Simulation summary

According to LDA, PtAg3 in Pm-3m ([001] axis strained uniaxially by +2%) has a V/N of 15.7 A^3/atom. At the PBEsol level, NbOsAs in F-43m (keeping the NbOsSb lattice) shows a density of states within about 0.2 eV of the Fermi energy of 0.070 states/eV per atom.